Computed values

formula, case, functional, remark, energy relative to the wurtzite phase [meV per formula unit]
cubic rocksalt (B1) GaN with 25% erbium substitution on the cation sublattice, "σ = 0, single SQS configuration, Ga36Er12N48", LDA, the same calculation in r2SCAN+rVV10 missed its lab check, 500.4